First-principles data

Task: estimate the r²SCAN result for the (100) surface of VPd (Pnma) (d_slab = 13.8 Å).
Answer: density of states within about 0.2 eV of the Fermi level 0.765 states/eV per atom, spin polarisation near the Fermi level 33.52 % and largest spin moment on one atom 2.309 μB

Q: What does HSE give for a manganese-on-vanadium substitution (Mn_V) (site 1 of 3) in V3RuRh4 (Amm2) (substitution level 1/12)?
A: The spin polarisation near the Fermi level is 15.23 % and the largest spin moment on one atom is 4.284 μB.

Task: estimate the GGA-PBEsol result for a neutral zinc antisite on the chromium site (ZnCr) in Cr4AgZnS8 (I-4m2) (simulation box of 28 atoms).
Answer: mean outward shift of the defect site's first shell of neighbours 0.089 Å and largest shift of a host atom 0.138 Å

Q: What does r²SCAN give for ordered In0.2Ga0.6Al0.2P (Imm2)?
A: The longitudinal speed of sound in a polycrystal is 6.188 km/s, the transverse speed of sound in a polycrystal is 3.571 km/s and the elastic Debye temperature is 425.5 K.

Q: What does HSEsol give for Ca2CdAsSb (Cmc2_1)?
A: The computed smallest direct gap is 1.260 eV and the hole mass (harmonic mean over directions) is 0.309 m_e.

Task: estimate the GGA-PBEsol result for the (010) surface of ordered Mg0.5Cd0.5S (Pmmn) (d_slab = 15.9 Å).
Answer: computed band gap 1.3 eV

Q: What does PET-OMat-S (machine-learned potential) give for the (11-20) surface of MgPb4S2Se3 (R3m) (d_slab = 8.3 Å) (remark: doubtful: the cells may differ in a second way, such as a distortion that only some of them made, so their differences needn't come from the stated change)?
A: The surface energy is 0.2 J/m².

Task: estimate the GGA-PBEsol result for a silicon-on-gallium substitution (SiGa) in ordered CuGa0.5Al0.5O2 (P-3m1) (substitution level 1/4).
Answer: substitution energy -0.5 eV

Task: estimate the r2SCAN+D3(BJ) result for a neutral niobium antisite on the iodine site (Nb_I) in NbVI6 (P-31m) (simulation box of 24 atoms).
Answer: mean outward shift of the defect site's first shell of neighbours -0.255 Å and largest shift of a host atom 0.875 Å

Task: estimate the HSE result for a gallium-on-boron substitution (GaB) in Pd5Cu5B2 (F-43m) (substitution level 1/4) (remark: doubtful: it includes the strain energy of another functional's geometry).
Answer: substitution energy -0.3 eV

Task: estimate the r2SCAN+D3(BJ)-ATM result for neutral interstitial oxygen (O_i) in HfRh6Ga (P4/mmm) (32-atom host supercell, chemical potentials taken from the elemental phases).
Answer: formation energy -1.1 eV

Task: estimate the HSE result for Al substituting for V in CaV2O5 (Pmmn) (1 in 8).
Answer: computed gap between filled and empty levels 2.414 eV, net spin moment of the cell 0.000 μB and largest spin moment on one atom 0.774 μB

Q: What does BEEF-vdW give for Y4Ir3Cu (P4/mmm)?
A: The volume is 21 Å³ per atom.

Q: What does r2SCAN+D3(BJ) give for W2VSe6 (Cm)?
A: The formation energy is -0.7 eV per atom.

Task: estimate the r²SCAN result for a lead-on-indium substitution (PbIn) (6-fold site) in NiIn3 (P4_2/mnm) (substitution level 1/24).
Answer: substitution energy 0.7 eV

Q: What does GGA-PBEsol give for Ca3Cu2Al7 (C2/m) (remark: doubtful: it relaxed to a cell whose proportions differ from the given one's by over 8%)?
A: The volume is 19 Å³ per atom.